DFT results

Crystal & Space group & System & Functional & Density of states within about 0.2 eV of the Fermi energy [states/eV per atom] \\
\hline
LuNiGa$_5$ & P4/mmm & +4.5% (001) biaxial strain, out-of-plane dimension fixed & MS-B86bl & 0.389 \\